First-principles data

CoGaCrO<sub>4</sub> (space group No. 91)
functional: r²SCAN+U
mean Bader basin volume (Co): 8.6 Å³
mean Bader basin volume (Ga): 8.8 Å³
mean Bader basin volume (Cr): 7.5 Å³
mean Bader basin volume (O): 11.7 Å³

Hf2CoPd (space group C2/m)
functional: r²SCAN
field gradient Vzz (Co): 6.91 ×10²¹ V/m²
field gradient's asymmetry (Co): 0.61
quadrupole coupling size (Co): 70.2 MHz
highest NQR line (Co): 14.4 MHz
field gradient Vzz (Pd): -7.82 ×10²¹ V/m²
field gradient's asymmetry (Pd): 0.25

Ac2RuO5 (space group I4/m)
functional: r²SCAN
hole mass (in the ab plane): 8.0 m_e
hole mass (along c): 12 m_e

ordered Mg<sub>0.5</sub>Hg<sub>0.5</sub>Te (space group No. 160)
functional: GW (G₀W₀@r²SCAN)
computed least direct gap: 1.19 eV
quasiparticle weight at valence top: 0.74
quasiparticle weight at conduction bottom: 0.76
computed band gap with spin-orbit coupling: 0.96 eV
computed least direct gap with spin-orbit coupling: 0.96 eV